Crystal  Space group  System  Theory  WF [eV]
Ti2NbZn  Fm-3m  (111) surface  r2SCAN+rVV10  3.95
As2Sc3Se  Immm, #71  (103)-oriented surface  r²SCAN  3.43
Ba2MnZn2As2O2  I4/mmm  (103) surface  r²SCAN  2.00
Ga5Zr4  I4/mmm, #139  (411)-oriented surface  r²SCAN  3.85
L21 AlCo2V  -  (211)-oriented surface  r²SCAN  4.12
eta carbide (CFe2)  -  (101)-oriented surface  r²SCAN  4.27
Fe4Ni3  P-1, #2  (02-1)-oriented surface  r²SCAN  4.90
GeNb4Ni  I422, #97  (310)-oriented surface, spin polarization neglected  r²SCAN  4.05
CV3  P6322, #182  (10-11)-oriented surface  r²SCAN  3.66
N2Ti5  C2/c, #15  (510)-oriented surface  r²SCAN  4.12
Al2Fe8Si  C2/m, #12  (51-1)-oriented surface  r²SCAN  4.71
Co2N  Pnnm  (211) surface  r²SCAN  4.58